* C7H15NO10Zn (P-1): r²SCAN+rVV10 volume per atom 8.3 Å3/atom
* magnesium cobalt iridium carbide (MgCo2IrC) (P4/mmm): r²SCAN volume per atom 11.9 Å3/atom